Computed values

r²SCAN predicts that ordered CuAlS1.5Te0.5 in C2, monoclinic has a calculated bandgap of 1.6 eV.
GLLB-SC gives a sheet of Ag2BrI in P63mc (1 layer) a calculated bandgap of 3.1 eV.
HSE06 gives RbCdInI4Br2 in C2 a calculated bandgap of 3.0 eV.
WC predicts that the (010) facet of V5Pd in C2/m, monoclinic (slab thickness = 9.1 Å) has a calculated bandgap of 0.0 eV.
GW (G0W0@r2SCAN) predicts that ordered Sn0.2Ge0.8S0.2Se0.8 in R3m, rhombohedral has a calculated bandgap of 0.4 eV.
LDA gives the (11-20) surface of Ba2Zn2O2SeTe in P3m1 (10.5 Å film) a calculated bandgap of 1.8 eV.
r2SCAN+SOC gives the (001) facet of Ta2V2C3 in C2/m, monoclinic (slab thickness = 5.0 Å) a calculated bandgap of 0.0 eV.
HSE06 predicts that the (110) facet of Sc5Co4Cu in P4/mmm, tetragonal (slab thickness = 6.5 Å) has a calculated bandgap of 0.0 eV.
r²SCAN gives Mo2CSi in P-6m2, hexagonal a calculated bandgap of 0.0 eV.
HSE06 gives the (10-10) facet of YSc2Pd4In in R-3m, rhombohedral (slab thickness = 5.4 Å) a calculated bandgap of 0.0 eV.
LDA gives the (100) surface of Cs2TiClBr5 in I4mm (11.2 Å film) a calculated bandgap of 1.4 eV.
PBEsol predicts that Ti2Se3 in R-3c, rhombohedral has a calculated bandgap of 0.0 eV.
PBEsol+DMFT gives the (0001) facet of Ca2RuZn6 in P-3m1, trigonal (slab thickness = 5.8 Å) a calculated bandgap of 0.0 eV.
HSE06 predicts that the (10-11) facet of ScCo6Ge4Si2 in P6/mmm, hexagonal (slab thickness = 7.4 Å) has a calculated bandgap of 0.0 eV.
EV93 gives the (100) facet of MgLaRhGe2 in I-4m2, tetragonal (slab thickness = 10.4 Å) a calculated bandgap of 0.0 eV.
HSE06 predicts that the (10-10) surface of Cu3Sn2Bi in P63/mmc (10.9 Å film) has a calculated bandgap of 0.0 eV.